We ran DFT (r2SCAN) on potassium lutetium sulfide (space group P6_3/mmc, no. 194) and found that its elastic Debye temperature θD is 300.4 K.
When lithium tetrachlorogallate (space group I-4, no. 82) (at 1 GPa) is calculated with hybrid DFT (HSE06), the atomic volume is 25.3 Å³ per atom.